Computed values

Q: What does r²SCAN+rVV10 give for the reaction SiH3CH3(g) → SiH3* + CH3* (dissociative adsorption; SiH3 goes to the Sn atom and CH3 to the Ge atom) at the two atoms of one dimer (bare Ge and bare Sn) on otherwise H-covered Ge(001) with a (2×1) reconstruction (2.56 nm² cell) (remark: not checked against measurements)?
A: The adsorption energy before reaction (negative if bound) is -0.51 eV and the reaction energy (from the separated reactants to the product, at the best site found) is -1.28 eV.

Q: What does rev-vdW-DF2//r²SCAN+rVV10 give for the reaction H(g) + H* → H2(g) (abstraction by a radical) at a surface N adatom on H-covered AlN(0001)-(2×2) surface with N adatoms (1.00 nm² cell) (remark: not checked against measurements)?
A: The adsorption energy before reaction (negative if bound) is -0.05 eV, the reaction energy (from the separated reactants to the separated products) is 0.32 eV, the reaction energy (from the separated reactants to the adsorbed products, before desorption) is 0.27 eV and the desorption energy of the gaseous product is 0.06 eV.

Q: What does RPBE//r²SCAN+rVV10 give for the reaction Al(CH3)3(g) → Al(CH3)2* + CH3* (dissociative adsorption; Al(CH3)2 goes to the Ge rest atom and CH3 to the Ge adatom) at an adatom and the nearest rest atom (bare Ge and bare Ge) on clean Ge(111)-2×2 with adatoms (1.66 nm² cell) (remark: not checked against measurements)?
A: The adsorption energy before reaction (negative if bound) is -0.09 eV and the reaction energy (from the separated reactants to the product) is -0.30 eV.

Task: estimate the RPBE//r²SCAN+rVV10 result for the reaction SiH2(NEt2)2 → SiH2(NEt2)* + NEt2* (dissociative adsorption) on bare TiN(100) facet (1.16 nm² cell) (remark: not checked against measurements; its electronic state is in doubt).
Answer: adsorption energy before reaction (negative if bound) 0.22 eV and reaction energy (from the separated reactants to the product) 1.16 eV